Calculated properties

Crystal	Symmetry	Method	Indium 5s occupation number per atom	EF-referenced center of mass of the occupied In 5s partial DOS [eV]	Indium 5p occupation number per atom	EF-referenced center of mass of the occupied In 5p partial DOS [eV]
La8AgIn2	Immm	DFT (r2SCAN)	1.1	-5.39	2.0	-1.46